Computed values

Cs8Li5Cu3Te8 (space group P-4m2), (001) surface; r²SCAN+rVV10; VBM depth below vacuum (semi-local functional): 1.73 eV; electron affinity χ from a semilocal functional: 0.30 eV